Simulation summary

## RhNiCu [P3m1]
PBE results
density of states within about 0.4 eV of the Fermi level: 1.175 states/eV per atom
spin polarisation near the Fermi level: -29.31 %
largest spin moment on one atom: 0.672 μB